{"formula": "ScAlCO", "sg": "P63mc", "xc": "DFT (r2SCAN)", "static relative permittivity": 19.2}
{"formula": "Ca4MnTe5", "sg": "I-4", "xc": "r2SCAN+rVV10, with HSE06's ε∞", "static relative permittivity": 6.4}
{"formula": "PbK₆Se₄", "sg": "P6₃mc", "xc": "r2SCAN+rVV10", "static relative permittivity": 7.9}
{"formula": "Mg₂BO₃F", "sg": "Pnma", "xc": "DFT (PBEsol)", "static relative permittivity": 7.7}
{"formula": "TiSmO₃Cl", "sg": "C2/m", "xc": "hybrid DFT (HSE06)", "static relative permittivity": 29.7}
{"formula": "SnMgAsP", "sg": "Cc", "xc": "r2SCANh", "static relative permittivity": 10.8}
{"formula": "K₃SbSe₄", "sg": "R3c", "xc": "HSEsol", "static relative permittivity": 7.7}
{"formula": "La2SiO5", "sg": "P21/c", "xc": "r2SCAN0", "static relative permittivity": 13.3}
{"formula": "ScK₃Si₂O₇", "sg": "P6₃/mmc", "xc": "PBE0", "static relative permittivity": 8.4}
{"formula": "Al₂Fe₃Si₃O₁₂ garnet", "xc": "r2SCAN+U, with HSE06's ε∞", "static relative permittivity": 13.0}
{"formula": "AlCdSbTe", "sg": "R3m", "xc": "DFT (r2SCAN)", "static relative permittivity": 11.4}
{"formula": "Ca4TiSn3Si4O20", "sg": "P-1", "xc": "PBE0", "static relative permittivity": 14.8}
{"formula": "GaZnAgS₃", "sg": "Cm", "xc": "hybrid DFT (HSE06)", "static relative permittivity": 8.7}
{"formula": "pyrochlore Hf₂Y₂O₇", "sg": "Fd-3m", "xc": "PBE0", "static relative permittivity": 37.1}
{"formula": "KBa4Bi3O", "sg": "I4/mcm", "xc": "r2SCANh", "static relative permittivity": 15.2}
{"formula": "V₂O₅", "sg": "P4/n", "xc": "DFT (r2SCAN)", "static relative permittivity": 31.5, "expt.": "V2O5 (Pmmn): static permittivity = 13.84"}